amorphous mixed oxide of indium, gallium and zinc in the atomic proportions 5:1:3, O atom (bonded to 3 In and 1 Zn; 3.50 Å from the defect) at an O vacancy holding two H (charge 0; as two H on metals; the missing O was bonded to 2 In and 1 Zn; nearest metals In at 2.1 Å, In at 2.1 Å, Zn at 2.2 Å, In at 3.2 Å and Zn at 3.2 Å) by LAK on r²SCAN geometries (remark: such values missed their lab check; a learned potential made the glass) => C_Q(¹⁷O) -0.84 MHz
amorphous mixed oxide of indium, gallium and zinc in the atomic proportions 2:1:3, O atom (bonded to 2 In and 2 Zn; 2.78 Å from the defect) at an O vacancy (charge 0; the missing O was bonded to 1 In and 2 Zn; nearest metals In at 1.2 Å, Zn at 2.3 Å, Zn at 2.4 Å, In at 3.0 Å and Zn at 3.1 Å) by r2SCAN meta-GGA (remark: such values missed their lab check; a learned potential made the glass; includes a lasting rearrangement of the glass) => C_Q(¹⁷O) 3.12 MHz, asymmetry parameter of the nuclear quadrupole interaction 0.66
amorphous InGaZnO4 (a-InGaZnO4), O atom (bonded to 2 In, 1 Ga and 1 Zn at 1.85 to 2.49 Å), quenched structure 1, no defects by r2SCAN meta-GGA (remark: such values missed their lab check; a learned potential made the glass) => C_Q(¹⁷O) 3.35 MHz, asymmetry parameter of the nuclear quadrupole interaction 0.25
amorphous mixed oxide of indium, gallium and zinc in the atomic proportions 4:1:1, O atom (bonded to 4 In at 2.06 to 2.47 Å), quenched structure 1, no defects by LAK on r²SCAN geometries (remark: such values missed their lab check; a learned potential made the glass) => C_Q(¹⁷O) 3.28 MHz
amorphous mixed oxide of indium, gallium and zinc in the atomic proportions 2:2:1, O atom (of a hydroxyl; neighbours Ga at 2.07 Å (which has 5 O), In at 2.27 Å (5 O), In at 2.35 Å (6 O); H at 0.969 Å; 0.97 Å from the defect) at interstitial H (charge -1; as a hydroxyl; nearest metals Ga at 2.4 Å, In at 2.6 Å, In at 2.7 Å, In at 3.2 Å and In at 3.2 Å) by LAK on r²SCAN geometries (remark: such values missed their lab check; a learned potential made the glass; metals trap two of the electrons, and in HSE06 such forms are almost never as stable as charge +1; includes a lasting rearrangement of the glass) => C_Q(¹⁷O) -6.72 MHz, asymmetry parameter of the nuclear quadrupole interaction 0.46
amorphous In-Zn oxide (In:Zn = 1:1), O atom (bonded to 2 In and 2 Zn; 3.09 Å from the defect) at an O vacancy (charge +2; the missing O was bonded to 3 In; nearest metals In at 1.9 Å, In at 2.1 Å, In at 2.6 Å, Zn at 2.9 Å and Zn at 3.3 Å) by HSE06 on r²SCAN geometries (remark: such values missed their lab check; a learned potential made the glass) => C_Q(¹⁷O) 3.32 MHz
amorphous In-Ga-Zn oxide (In:Ga:Zn = 1:1:4), O atom (bonded to 2 Ga and 2 Zn at 1.87 to 2.25 Å), defect-free, quenched sample 4 by r2SCAN meta-GGA (remark: such values missed their lab check; a learned potential made the glass; the sign means little, as η is near 1) => C_Q(¹⁷O) 2.49 MHz, asymmetry parameter of the nuclear quadrupole interaction 0.91
a-In-Ga-O (cation ratio In:Ga = 3:1), O atom (bonded to 2 In and 1 Ga at 1.88 to 2.10 Å), quenched structure 4, no defects by r²SCAN with semicore states (remark: such values missed their lab check; a learned potential made the glass) => C_Q(¹⁷O) 6.21 MHz
amorphous mixed oxide of indium, gallium and zinc in the atomic proportions 2:1:1, O atom (bonded to 4 In; 3.06 Å from the defect) at an O vacancy (charge 0; the missing O was bonded to 3 In; nearest metals In at 1.7 Å, In at 1.9 Å, In at 2.3 Å, In at 3.1 Å and Ga at 3.3 Å) by HSE06 on r²SCAN geometries (remark: such values missed their lab check; a learned potential made the glass) => C_Q(¹⁷O) 3.07 MHz
a-Ga-Zn-O (cation ratio Ga:Zn = 1:2), O atom (bonded to 1 Ga and 3 Zn; 3.98 Å from the defect) at interstitial H (charge -1; as a hydroxyl; nearest metals Zn at 2.4 Å, Ga at 2.4 Å, Zn at 2.4 Å, Zn at 2.7 Å and Zn at 2.7 Å) by LAK on r²SCAN geometries (remark: such values missed their lab check; a learned potential made the glass; metals trap two of the electrons, and in HSE06 such forms are almost never as stable as charge +1) => C_Q(¹⁷O) -2.63 MHz
amorphous In-Ga-Zn oxide (In:Ga:Zn = 1:4:1), O atom (bonded to 3 Ga at 1.87 to 2.03 Å), defect-free, quenched sample 2 by LAK on r²SCAN geometries (remark: such values missed their lab check; a learned potential made the glass; the sign means little, as η is near 1) => C_Q(¹⁷O) -3.92 MHz
amorphous In-Ga-Zn oxide (In:Ga:Zn = 3:1:1), O atom (bonded to 2 In and 1 Zn; 3.79 Å from the defect) at an O vacancy (charge +2; the missing O was bonded to 2 In and 1 Zn; nearest metals In at 2.6 Å, In at 2.6 Å, Zn at 2.9 Å, Ga at 3.1 Å and In at 3.5 Å) by LAK on r²SCAN geometries (remark: such values missed their lab check; a learned potential made the glass; includes a lasting rearrangement of the glass) => C_Q(¹⁷O) 4.10 MHz
amorphous mixed oxide of indium, gallium and zinc in the atomic proportions 1:3:2, O atom (bonded to 3 Ga at 1.88 to 1.96 Å), quenched structure 4, no defects by r2SCAN meta-GGA (remark: such values missed their lab check; a learned potential made the glass) => C_Q(¹⁷O) 4.59 MHz, asymmetry parameter of the nuclear quadrupole interaction 0.62
amorphous In-Ga-Zn oxide (In:Ga:Zn = 3:1:2), O atom (bonded to 2 In, 1 Ga and 1 Zn at 1.84 to 2.29 Å), defect-free, quenched sample 1 by LAK on r²SCAN geometries (remark: such values missed their lab check; a learned potential made the glass) => C_Q(¹⁷O) -2.70 MHz
amorphous mixed oxide of indium, gallium and zinc in the atomic proportions 1:3:6, O atom (bonded to 1 Ga and 2 Zn; to 1 In, 1 Ga and 2 Zn without the defect; 2.91 Å from the defect) at interstitial H (charge -1; as H on metal; nearest metals Zn at 1.6 Å, Zn at 1.6 Å, In at 2.7 Å, Zn at 3.1 Å and Zn at 3.2 Å) by LAK on r²SCAN geometries (remark: such values missed their lab check; a learned potential made the glass; usually not the lowest form at this charge; includes a lasting rearrangement of the glass) => C_Q(¹⁷O) 3.42 MHz
amorphous mixed oxide of indium, gallium and zinc in the atomic proportions 2:1:2, O atom (bonded to 2 Ga and 1 Zn at 1.82 to 1.99 Å), quenched structure 1, no defects by LAK on r²SCAN geometries (remark: such values missed their lab check; a learned potential made the glass) => C_Q(¹⁷O) 3.95 MHz
amorphous mixed oxide of indium, gallium and zinc in the atomic proportions 3:2:1, O atom (bonded to 2 Ga and 1 Zn; 2.79 Å from the defect) at interstitial H (charge +1; as a hydroxyl; nearest metals Ga at 2.4 Å, In at 2.6 Å, Zn at 2.6 Å, Ga at 2.8 Å and In at 3.1 Å) by HSE06 on r²SCAN geometries (remark: such values missed their lab check; a learned potential made the glass) => C_Q(¹⁷O) 4.37 MHz
a-Ga-Zn-O (cation ratio Ga:Zn = 2:1), O atom (bonded to 2 Ga and 1 Zn; 3.62 Å from the defect) at interstitial H (charge -1; as H on metal; nearest metals Ga at 1.6 Å, Ga at 1.9 Å, Ga at 2.6 Å, Zn at 2.7 Å and Zn at 3.2 Å) by LAK on r²SCAN geometries (remark: such values missed their lab check; a learned potential made the glass; usually not the lowest form at this charge) => C_Q(¹⁷O) 5.69 MHz
amorphous mixed oxide of indium, gallium and zinc in the atomic proportions 2:3:1, O atom (bonded to 1 In, 2 Ga and 1 Zn; to 1 In and 2 Ga without the defect; 2.78 Å from the defect) at an O vacancy (charge 0; the missing O was bonded to 2 In, 1 Ga and 1 Zn; nearest metals Ga at 1.6 Å, In at 1.7 Å, Zn at 2.1 Å, In at 2.5 Å and In at 3.5 Å) by HSE06 on r²SCAN geometries (remark: such values missed their lab check; a learned potential made the glass) => C_Q(¹⁷O) 3.54 MHz
a-In-Ga-O (cation ratio In:Ga = 1:2), O atom (bonded to 2 In and 1 Ga at 1.87 to 2.09 Å), quenched structure 2, no defects by r²SCAN with semicore states (remark: such values missed their lab check; a learned potential made the glass) => C_Q(¹⁷O) 5.11 MHz
amorphous mixed oxide of indium, gallium and zinc in the atomic proportions 1:1:2, O atom (bonded to 3 In; 2.88 Å from the defect) at interstitial H (charge -1; as H on metal; nearest metals Zn at 1.7 Å, In at 1.9 Å, Zn at 3.2 Å, Ga at 3.3 Å and Ga at 3.3 Å) by LAK on r²SCAN geometries (remark: such values missed their lab check; a learned potential made the glass; usually not the lowest form at this charge) => C_Q(¹⁷O) 5.69 MHz
amorphous mixed oxide of indium, gallium and zinc in the atomic proportions 5:1:6, O atom (bonded to 2 In, 1 Ga and 1 Zn; 3.50 Å from the defect) at an O vacancy (charge +2; the missing O was bonded to 2 In and 2 Zn; nearest metals Zn at 2.3 Å, In at 2.4 Å, Zn at 2.5 Å, In at 2.6 Å and Zn at 3.0 Å) by r2SCAN meta-GGA (remark: such values missed their lab check; a learned potential made the glass) => C_Q(¹⁷O) 2.23 MHz, asymmetry parameter of the nuclear quadrupole interaction 0.62
amorphous mixed oxide of indium, gallium and zinc in the atomic proportions 10:1:1, O atom (bonded to 2 In and 1 Zn; 2.76 Å from the defect) at an O vacancy (charge 0; the missing O was bonded to 2 In and 1 Zn; nearest metals In at 1.7 Å, In at 1.9 Å, Zn at 2.1 Å, In at 3.4 Å and In at 3.5 Å) by r2SCAN meta-GGA (remark: such values missed their lab check; a learned potential made the glass; it may ionize in a larger cell) => C_Q(¹⁷O) 4.68 MHz, asymmetry parameter of the nuclear quadrupole interaction 0.78
a-In-Zn-O (cation ratio In:Zn = 1:3), O atom (bonded to 1 In and 3 Zn at 1.97 to 2.24 Å), quenched structure 4, no defects by LAK on r²SCAN geometries (remark: such values missed their lab check; a learned potential made the glass) => C_Q(¹⁷O) 2.28 MHz